diamond-cubic Ge in Fd-3m, Bi on Ge's site next to a vacancy of Ge, at the measured lattice, charge -2, spin 1/2, about Cs symmetry, nucleus: Ge with 4 Ge at 2.46 to 2.52 Å, 2.52 Å from the atom with the most spin, mean of 2 alike by PBEsol on HSE06 geometries (remark: probably depends on the cell's size; sensitive to the k-mesh; the isotropic part lacks core polarization) => isotropic ⁷³Ge hyperfine coupling a -13.0 MHz, axial ⁷³Ge hyperfine coupling b (A∥ = a + 2b) -2.28 MHz